{"compound": "4H-SiC", "space_group": "P63mc", "system": "interstitial Si, 4H polytype, charge -1, spin 1/2, about C1 symmetry, nucleus: C with 4 Si at 1.79 to 1.94 Å, 1.85 Å from the atom with the most spin", "method": "HSE", "remark": "this charge is never the stable one", "principal ¹³C hyperfine coupling constant of smallest magnitude [MHz]": 13.0, "¹³C hyperfine tensor eigenvalue with the second-largest absolute value [MHz]": 13.2, "¹³C hyperfine tensor eigenvalue with the largest absolute value [MHz]": 24.2, "core-polarization contribution to the ¹³C isotropic hyperfine coupling constant [MHz]": -2.59}